{"formula": "pristine monoclinic HfO2(-111)", "case": "C atom (in C3H9Si; bonded to 3 H and Si; one of 3 alike) of the adsorbed product of the step SiMe3(NMe2) → SiMe3* + NMe2*, 0.76 nm⁻² coverage", "xc": "r2SCAN ΔSCF on r2SCAN+rVV10 geometries", "remark": "not checked against measurements; the product may have lower forms", "C 1s core-level shift relative to C bonded to 3 H and one Si in gas-phase SiMe3(NMe2) [eV]": -0.19}
{"formula": "dried a-SiO2 slab with a free OH coverage of 1.4 nm⁻² and strained Si exposed at the surface", "case": "C atom (in C5H7O2; bonded to O and 2 C; one of 2 alike) of reacted acetylacetone (enol) (split into C5H7O2 (on Si) and H (on O)), 0.69 nm⁻² coverage", "xc": "r2SCAN ΔSCF on r2SCAN+rVV10 geometries", "remark": "not checked against measurements; one small patch, and a learned potential made the glass; the surface is metastable, as it has a lower form; other products may be lower; less sure, as electrons probably drifted into a level that the hole pulls down", "core-level C 1s binding-energy shift relative to C bonded to O and 2 C in gaseous Hacac, C-O 1.25 Å, C-C 1.43 to 1.50 Å [eV]": 0.74, "final-state (screening) part of the C 1s shift (relative to C bonded to O and 2 C in gaseous Hacac, C-O 1.25 Å, C-C 1.43 to 1.50 Å) [eV]": -0.96}
{"formula": "clean (0001) surface of ruthenium", "case": "C atom (in CH3; bonded to 3 H, and to 3 Ru of the surface) of reacted SiMe3(NHSiMe3) (split into C5H16NSi2 (on Ru) and CH3 (on Ru)), 0.99 nm⁻² coverage", "xc": "PBEsol ΔSCF on r2SCAN+rVV10 geometries", "remark": "not checked against measurements; other products may be lower", "core-level C 1s binding-energy shift (relative to C bonded to 3 H and Si in gaseous SiMe3(NHSiMe3), after adding the adsorbate-free surface's work function) [eV]": 0.19}
{"formula": "nitrided SiO2 on 4H-SiC(11-20)", "case": "C atom (bonded to 1 H at 1.11 Å and 3 Si at 1.92 to 1.93 Å; bonded to the added H; 2.3 Å into the 4H-SiC from the interface) at interstitial H (charge +1; 3.3 Å into the 4H-SiC from the interface) in a stack", "xc": "HSE06 ΔSCF", "remark": "atoms' shifts narrowly missed their lab check; one small model of the interface", "C 1s CLS vs. the same atom with the defect absent [eV]": 1.66}